Calculations on Mg3HgO4 (P-6m2) with SevenNet-0 (machine-learned potential) yield an E<sub>f</sub> of -1.96 eV atom⁻¹.